Calculated properties

Task: estimate the BEEF-vdW result for a neutral In vacancy (site 1 of 2) in In2AlP3 (space group P21) (24-atom cell, from the pure elements) (remark: doubtful: it includes the strain energy of another functional's geometry).
Answer: E_f 3.7 eV